Simulation summary

| Formula | System | Method | Shortest distance from the molecule's Hf to the surface's Co [Å] | Shortest distance from the molecule's Cl to the surface's Co [Å] | Height of the precursor's Hf above the undisturbed layer's top heavy atom [Å] | Net Bader charge of the adsorbed molecule [e] |
|---|---|---|---|---|---|---|
| clean Co(0001) surface | HfCl4 adsorbed on a full inhibitor layer of bis(dimethylamino)dimethylsilane (bound by SiMe2(NMe2)2 → SiC6H17N2* + ½ H2; 0.7 per nm²), 1.47 nm² of surface per supercell | r²SCAN+rVV10 | 2.39 | 2.44 | -2.3 | -0.55 |